DFT results

Crystal & Symmetry & Case & Theory & Density of states within about 0.2 eV of the Fermi level [states/eV per atom] \\
\hline
(110) Al4 Co3 Cu1 surface & #123 & 8.0 Å film & BEEF-vdW & 0.621 \\